First-principles data

With r2SCAN ΔSCF on r2SCAN+rVV10 geometries, we obtain for a surface Hf atom (bonded to 4 O and 2 F, and to F of the adsorbate; 1.1 Å below the adsorbate-free surface's top heavy atom) beside reacted hexafluoroacetylacetone (enol) (split into C5HF6O2 (on Hf) and H (on O)) on F-terminated monoclinic HfO₂(001) (7.6 bridging F/nm²) (at a coverage of 0.95/nm²) (remark: its lab check passed, but had no case like this; one of several forms of this termination; the surface is metastable, as it has a lower form; its calibration, in a metal, may not carry over; other products may be lower; less sure for a transition metal in a compound) a core-level Hf 4f7/2 binding energy (from the vacuum level of the adsorbate-free surface, calibrated to one measured line) of 22.73 eV.